Simulation summary

compound; symmetry; case; measured; functional; remark; result
monoclinic RuTiLa2O6; P21/c; -; -; r2SCAN; -; ΔHf -3.06 eV/atom
tetragonal ThTeS; P4/nmm; -; -; HSE06; -; "theoretical min. direct gap 0.86 eV; theoretical band gap in the presence of spin-orbit coupling 0.50 eV"
tetragonal Cu2TlTe2; I4/mmm; -; -; PBEsol; -; bulk modulus B 40 GPa
Li2Ca2Sn2Te5; P-3m1; interstitial H; -; r²SCAN, against HSE06's band edges; -; "donor level below the CBM 1.11 eV; acceptor CTL w.r.t. VBM 0.59 eV; depth of the defect's deepest level from the nearer band edge 0.59 eV; formation energy of interstitial H⁺ with the Fermi level at the valence band maximum 1.36 eV"
CsPr5Ru9Ir3Si10Sb2; Pmm2; -; -; r2SCAN; -; ΔHf -0.88 eV/atom
ZrGeO3; R-3; -; -; r2SCAN; -; "D_calc 4.27 g/cc; energy above the lowest-energy combination of other phases 255 meV/atom; cohesive energy (E_coh) 6.17 eV/atom"
BaLaAlSnO6; F-43m; -; -; a calculation of effective masses (r²SCAN on HSE06's structure, without spin-orbit coupling); or more; "effective electron mass mn* in the direction of lowest mass 50.00 m_0; effective electron mass mn* in the direction of largest mass 50 m_0"
orthorhombic In2Sr9As6Te3; Pmmn; -; -; r²SCAN+rVV10; -; ΔHf -1.40 eV/atom
tetragonal CdSb2O4; P42/mbc; -; -; r2SCAN; -; ΔHf -1.37 eV/atom
orthorhombic Tl4Pd12B; Cmmm; -; -; r2SCAN; -; magnetic moment per atom 0.00 μ_B/atom
orthorhombic Cu2SiO3; Cmc21; -; -; B3LYP; -; average volume per atom 13.4 Å3/atom
monoclinic Nb6Ti5ZnO26; P2/m; (001) face; -; r2SCAN; -; NH3 adsorption energy E_ads from the exchange-correlation functional used in this trial -0.94 eV
Ti2AuC; P63/mmc; -; -; r2SCAN; -; "modulus of elasticity in shear 68 GPa; Young modulus 181 GPa"
rhombohedral AlBe2AgO4; R-3m; -; -; a calculation of effective masses (r²SCAN on HSE06's structure, without spin-orbit coupling); -; depth of the highest opposite-spin valence state below the valence band maximum 0.00 eV
monoclinic Pb2P2S6; P21/c; -; band gap = 2.57 eV, band gap = 2.46 eV (monoclinic); HSE06; -; "theoretical min. direct gap 3.16 eV; theoretical band gap in the presence of spin-orbit coupling 2.66 eV"
OsIr2; Immm; (010) surface; -; r2SCAN; -; specific surface energy 3.18 J m⁻²
orthorhombic Tl3Pd5; Pbcm; neutral missing Pd atom; -; r2SCAN; -; change in net magnetic moment per vacancy 0.00 μ_B
Ag6BiSbS8; P-42m; -; -; HSE06; -; theoretical band gap in the presence of spin-orbit coupling 0.27 eV
Na2LiCN2; P4/nmm; -; -; HSE06; -; theoretical bandgap energy 0.00 eV
monoclinic Bi3SbS6; P21/m; -; -; r²SCAN+rVV10; -; average volume per atom 25.3 Å3/atom
trigonal RhCaTeO6; P312; -; -; r2SCAN; the magnetic order is undecided; magnetic moment per atom 0.11 μ_B/atom
tetragonal CdCu2SiSe4; I-42m; -; -; r2SCAN; -; bulk modulus B 67 GPa
ZnH(OH); P3m1; -; -; r2SCAN; -; "modulus of elasticity in shear 10 GPa; Young modulus 28 GPa"
triclinic Mo5KSeS9; P-1; -; -; revTPSS; -; magnetic moment per atom 0.00 μ_B/atom